Calculated properties

Task: estimate the RPBE//rev-vdW-DF2 result for NH3* → NH2* + H* on Ru(0001) already carrying 2.0 × 10¹⁴ CH2CHCHCH2/cm² (cell cross-section 1.02 nm^2).
Answer: transition-state energy relative to the adsorbed reactant 1.20 eV, E_TS − E(separately adsorbed products) 1.41 eV and coverage-induced shift of the transition-state energy from its clean-surface value, both relative to the gas phase 0.29 eV

Q: What does r2SCAN+rVV10 give for tetrakis(dimethylamido)hafnium adsorbed on clean platinum (111) surface (simulation cell cross-section 1.07 nm²) (remark: its electronic state is in doubt)?
A: The non-dissociative adsorption energy (negative if bound) is -4.27 eV.

Q: What does harmonic transition-state theory on rev-vdW-DF2 give for the bond scission of adsorbed SiH2I2 that gives SiHI2* and H* on copper (111) (remark: this method missed its lab check on barriers; an adsorbate has partly split; the barrier may be far too high, as the path may not begin at the reactant's lowest pose; it probably has a faster way to split; only an estimate, as no saddle converged; a reactant or product has no intact minimum)?
A: The log10 k_f(200 °C) in s⁻¹ is 7.8, the log10 k_f(300 °C) in s⁻¹ is 8.7 and the log10 k_f(400 °C) in s⁻¹ is 9.4.

Task: estimate the DFT (LDA) result for cation-deficient wurtzite GaN with 4.17% of cation sites vacant to compensate Hf on 12.5% of cation sites (unstressed, disorder represented by a single Ga40Hf6N48 quasirandom cell) (remark: the same calculation in r2SCAN+rVV10 missed its lab check).
Answer: high-frequency relative permittivity ε_∞ perpendicular to c 5.93 and high-frequency relative permittivity ε_∞ along c 6.12

Q: What does harmonic transition-state theory on rev-vdW-DF2 give for the surface reaction CHOH_ads → CH_ads + OH_ads over Rh(111) (remark: this method missed its lab check on barriers)?
A: The log10 k_f(200 °C) in s⁻¹ is 7.1, the log10 k_f(300 °C) in s⁻¹ is 8.1, the log10 k_f(400 °C) in s⁻¹ is 8.8 and the log10 of the site-normalized backward rate constant in s⁻¹ at unit coverages, 300 °C is 2.5.

Q: What does ωB97M-V//PBE0-D3(BJ) give for the gas-phase reaction Rh(MeCp)(C2H4)2 + NH3 → Rh(NH2)(C2H4)2 + MeCpH (remark: not checked against measurements; the saddle lies below the separated products; the barrier from the reactants' complex may be much higher)?
A: The ΔH‡ (298 K), one step, relative to separated reactants is 165.9 kJ mol⁻¹, the single-step Gibbs energy of the transition state relative to separated reactants at 298 K and 1 bar is 214 kJ mol⁻¹, the single-step Gibbs energy of the transition state relative to separated reactants at 500 K and 1 bar is 247 kJ mol⁻¹ and the single-step Gibbs energy of the transition state relative to separated reactants at 700 K and 1 bar is 280 kJ mol⁻¹.

Task: estimate the DFT (LDA) result for wurtzite GaN with Zn on 12.5% of the cation sites and Hf on 12.5% of the cation sites (stress-free, one quasi-random Ga36Zn6Hf6N48 cell, uniform polarization reversal through the layered hexagonal structure) (remark: not checked against measurements).
Answer: polarization switching barrier 307.1 meV per formula unit, reaction energy of polarization switching, E_final − E_initial, without dopant rearrangement -3.8 meV per formula unit and c-axis spontaneous polarization, half the polarization change on switching 127.2 μC/cm²

Q: What does rev-vdW-DF2 give for the surface dissociation step SiCl3I* + * → SiCl3* + I* on Ni/Si-terminated NiSi(111)?
A: The Si-I bond length in the transition state (breaking bond) is 2.65 Å, the absolute value of the transition-state imaginary frequency, frozen slab is 100 cm^-1, the net adsorbate charge at the transition state from Bader analysis is -0.12 e and the zero-point energy correction to the forward activation energy is -0.02 eV.

Q: What does r2SCAN on r2SCAN+rVV10 geometries give for a Cl atom (in C2H6ClSi; bonded to Si, and to Ga of the surface) of reacted SiMe3Cl (split into C2H6ClSi (on Ga and N) and CH3 (on Ga)) on clean GaN(10-10) surface (adsorbed at an areal density of 1.01/nm²) (remark: other products may be lower)?
A: The ground-state QTAIM charge of Cl is -0.72 e, the Bader charge on Cl in the core-hole state, including the charge of the hole is -0.01 e and the Bader electron gain ΔN of the adsorbate in response to core ionization (overestimates the transferred charge) is 0.21.

Task: estimate the ωB97M-V/SMD//B3LYP-D4 result for the wet-etch step in which aqueous HF2⁻ breaks the Si-Ge bond of the SiGe cluster model SiH(SiH3)2-GeH3 (explicit solvation by 3 further H2O, 1 mol dm⁻³ etchant, by an associative mechanism) (remark: this method missed its lab check; a lower path may exist; ωB97M-V's barriers for Ge and SiGe are far above those from measured etch rates).
Answer: Gibbs free energy of activation ΔG‡ at 25 °C for the greatest climb from the reactants or any previously reached minimum 111.6 kJ mol⁻¹, log10 of the per-bond transition state theory rate in s⁻¹ at 25 °C in 1 M etchant -6.8 and log10 of the bimolecular Eyring rate constant per bond (L mol⁻¹ s⁻¹, 25 °C, dilute limit) -6.8

Q: What does HSE06 ΔSCF on r2SCAN+rVV10 geometries give for a C atom (bonded to 3 H and Si; one of 3 alike) of intact adsorbed SiMe3(NMe2) on amorphous HfO2 with 6.7 OH per nm² (coverage 0.84 per nm²) (remark: not checked against measurements; one small patch, and a learned potential made the glass)?
A: The XPS chemical shift of C 1s with respect to C bonded to 3 H and one Si in gaseous (dimethylamino)trimethylsilane is -0.62 eV.

Task: estimate the ωB97M-V//ωB97X-D3(BJ) result for gaseous RhOF2⁻ (triplet, anion of: difluorooxorhodium) (remark: the singlet is spin-contaminated, so the true gap is probably about twice this).
Answer: singlet–triplet splitting ΔE_ST (singlet minus triplet, no ZPE) 0.28 eV

Q: What does PBEsol on r2SCAN geometries give for the (111) intrinsic stacking fault in CdTe (F-43m, cubic) (short supercell) (remark: the same calculation in r2SCAN missed its lab check on alloys)?
A: The fault energy per unit area is 11.3 mJ/m².

Task: estimate the DD-RSH-CAM result for Na on the Ca site (Na_Ca) in cubic CaF2 (remark: a lower state may be missing; this method missed its lab check on levels).
Answer: zero-phonon transition energy for electron capture by the q = 0 defect 9.47 eV, relaxation energy for electron capture in charge state 0 3.92 eV, average phonon energy for electron capture in charge state 0 60 meV, lower bound on the HR factor for electron capture at charge 0 65.7, classical NMP barrier (e⁻ capture, initial charge state 0) 1.96 eV and emission maximum assuming radiative electron capture by a center of charge 0 5.55 eV

Q: What does DFT-r2SCAN give for the Σ5 (310)[001] symmetric tilt grain boundary in β-Sn (remark: r2SCAN puts another bulk phase lower; a lower structure may exist; may depend on the cell's size; the boundary is a wide layer)?
A: The shortest distance between two tin atoms is 2.93 Å.

Q: What does DFT-r2SCAN give for polar orthorhombic (Pca21) ZrO2 with Gd on 3.12% of the cation sites and Ta on 3.12% of the cation sites (zero pressure, single Zr30GdTaO64 SQS realization, uniform (no nucleation or domain walls) switching through the tetragonal phase) (remark: not checked against measurements)?
A: The polarization switching barrier is 37.0 meV per formula unit, the reaction energy of polarization switching, E_final − E_initial, without dopant rearrangement is -2.4 meV per formula unit and the c-axis spontaneous polarization, half the polarization change on switching is 51.1 μC/cm².

Task: estimate the HSE06 on r2SCAN+rVV10 geometries result for antipolar orthorhombic ZrO2 (Pbca) with 3.12% of the cations replaced by Al and 1.56% of the anions by F (unstressed, disorder represented by a single Zr31AlO63F quasirandom cell) (remark: not checked against measurements).
Answer: highest occupied energy level vs. that of the polar Pca2_1 polymorph, aligned on the anions -0.07 eV and ΔE_C relative to the polar Pca21 phase (aligned at the anions) -0.23 eV

Task: estimate the LAK on r2SCAN geometries result for an O atom (bonded to 1 In and 3 Zn; 3.55 Å from the defect) at interstitial H (charge -1; as H on metal; nearest metals Zn at 1.7 Å, Zn at 1.7 Å, In at 2.7 Å, In at 3.0 Å and Zn at 3.0 Å) in amorphous ternary oxide containing indium and zinc in a mole ratio of 1 to 5 (remark: such values missed their lab check; a learned potential made the glass; usually not the lowest form at this charge).
Answer: ¹⁷O QCC (C_Q) -2.30 MHz

Task: estimate the DFT-r2SCAN result for O interstitial in 2:1:3 (In:Ga:Zn) amorphous In-Ga-Zn oxide (at a site where it rests at charge 0 as a peroxide ion, with O bonded to Zn at 1.95 Å, Zn at 2.13 Å, In at 2.24 Å, and O bonded to Zn at 2.02 Å, Ga at 2.16 Å, Zn at 2.47 Å) (remark: a learned potential made the glass; not checked against measurements, and a related check on crystals missed; the RPA puts such levels lower in energy; one site in one model; includes a lasting rearrangement of the glass).
Answer: transition level (0/-2) below E_c 0.45 eV

Q: What does DFT-HSE06 give for Pb on the Ge site (Pb_Ge) in α-GeTe (atoms exchanged with reservoirs of the pure elements) (remark: not checked against measurements)?
A: The E_form (E_F at midgap) is -0.45 eV, the stable charge state q at midgap E_F is 0.00 e and the formation energy E_f of the defect with charge 0 for a Fermi level at the top of the valence band is -0.45 eV.

Task: estimate the ωB97M-V/C-PCM//B3LYP-D4 result for the aqueous oxidation of the Si-H bond of SiH(SiH3)2-H (a cluster model of silicon) by H2O2 with HF (3 additional explicit water molecules, 1 M preassociated etchant, single-step oxidation) (remark: this method missed its lab check).
Answer: Gibbs free energy of association of the separated reactants into the reactant complex at 25 °C 36.2 kJ mol⁻¹ and ΔG of the product complex vs. separated reactants (25 °C) -384.5 kJ mol⁻¹

Task: estimate the r2SCAN+rVV10 result for SiMe3(OH) adsorbed on hydroxylated monoclinic ZrO2(-111), with 4.5 bridging OH per nm² (associative (non-dissociative) adsorption at 0.75 nm⁻²) (remark: not checked against measurements; at best metastable, as a reacted form is lower in r2SCAN+rVV10; a bond of the surface opens).
Answer: E_ads (negative for stable adsorption) -1.48 eV

Task: estimate the DFT-r2SCAN result for a vacancy–Ga defect pair (V_O–Ga_Hf) in HfO4Zr (Pc, monoclinic) (polar orthorhombic, layer-by-layer Hf/Zr ordering on (001), defect charge +1, O site (nearest neighbors: 2 Hf at 2.04–2.14 Å, 1 Zr at 2.17 Å)) (remark: such values missed their lab check).
Answer: ΔE_B(O 1s) w.r.t. perfect bulk (initial-state approx., 1 atom, 3.1 Å from defect center) -0.18 eV, ΔE_B(O 1s) w.r.t. perfect bulk (initial-state approx., 1 atom, 3.2 Å from defect center) 0.31 eV, initial-state O 1s core-level binding-energy shift relative to the perfect crystal (single atom 3.4 Å from the defect center, lower value of the 2 inequivalent sites at that distance) 0.13 eV, O 1s BE shift vs. defect-free bulk in the initial-state approximation (single atom 3.4 Å from the defect centre, higher-valued of 2 environments at this distance) 0.21 eV, ΔE_B(O 1s) w.r.t. perfect bulk (initial-state approx., 1 atom, 3.5 Å from defect center) 0.57 eV and ΔE_B(O 1s) w.r.t. perfect bulk (initial-state approx., 1 atom, 3.7 Å from defect center) 0.15 eV

Q: What does RPBE//rev-vdW-DF2 give for the reaction SiFI2* → SiI2* + F* on Si-terminated tetragonal MoSi2(112) (remark: only an estimate, as no saddle converged)?
A: The transition-state energy relative to the adsorbed reactant is 0.53 eV.

Q: What does r2SCAN+rVV10 on rescaled rev-vdW-DF2 geometries give for W_Ru in RuAl(110) (Al/Ru-terminated, site depth 4.2 Å) (remark: the same calculation in rev-vdW-DF2 missed its lab check on pure metals; the slab may have a lower magnetic state)?
A: The W_Ru defect formation energy with chemical potentials from solid W and solid Ru is 1.32 eV.

Task: estimate the DD-PBE0 result for interstitial H in amorphous In-Ga-Zn oxide (In:Ga:Zn = 2:1:1) (mean over sites) (remark: a learned potential made the glass; not checked against measurements; some of its traps are shallow in r2SCAN, and may ionise in a larger cell).
Answer: transition level (+1/-1) below E_c -0.42 eV and (+1/-1) charge transition level below the conduction band minimum, after any downhill hop in each charge state -0.44 eV

Task: estimate the DFT-r2SCAN result for the Σ35 (513)[11-2] symmetric tilt grain boundary in fcc Au (remark: this method missed its lab check).
Answer: grain-boundary energy γ_GB 0.399 J/m^2 and area-normalized excess volume 0.33 Å

Task: estimate the r2SCAN+rVV10//rev-vdW-DF2 result for CHCHCCHCH* → CHCHCCHC* + H* on C49 TiSi2(021) (Si-terminated, a < c < b setting) (remark: not checked against measurements).
Answer: reaction energy for separately adsorbed reactants and products 0.28 eV

Q: What does DD-r2SCAN give for Ca on Al's site in wurtzite AlN (P63mc) (in its lowest form at each charge) (remark: not checked against measurements)?
A: The donor level (+1/0) above E_v is 1.01 eV, the dε(+1/0)/dP, referenced to the VBM is -1 meV/GPa and the pressure dependence of the (+1/0) level depth below E_C, d(E_C − E_T)/dP is 45 meV/GPa.

Q: What does r2SCAN+rVV10 give for the reaction BuSH → SBu* + H* (by S-H scission; BuSH = butanethiol) on OH-terminated disordered RuO2 layer on Ru(0001) at 3.8 OH/nm², modelling native ruthenium oxide (simulation cell cross-section 1.57 nm²) (remark: one patch of a glass that a learned potential made)?
A: The d_TS(H–O) of the bond formed in the reaction is 1.44 Å, the d_TS(S–H) of the bond cleaved in the reaction is 1.46 Å and the lower bound on the imaginary frequency of the transition state is 475 cm^-1.

Task: estimate the transition-state theory on r2SCAN+rVV10 result for one CO molecule in non-crystalline SiC hydrogenated to 42 at.% H (cell formula Si40C44H60) (remark: not checked against measurements; the glass is a bond-switching model; for the intact gas, which may also react with the glass; uncertain by an order of magnitude or more; a real film may be far more permeable; in some cells a lower path may be missing).
Answer: 5-cell median of log₁₀ permeability at 25 °C in the dilute limit, with permeability in mol·m/(m²·s·Pa) -45.9, 5-cell median of log₁₀ permeability at 200 °C in the dilute limit, with permeability in mol·m/(m²·s·Pa) -34.7 and 5-cell median of log₁₀ permeability at 400 °C in the dilute limit, with permeability in mol·m/(m²·s·Pa) -29.0

Q: What does HSE06 (relaxed in HSE06) give for a-InGaZnO (In:Ga:Zn = 4:2:3) with one O atom replaced by F (remark: a learned potential made the glass; not checked against measurements; some of its traps are shallow in r2SCAN, and may ionise in a larger cell)?
A: The standard deviation of the ε(+1/-1) transition level across defect sites is 0.20 eV.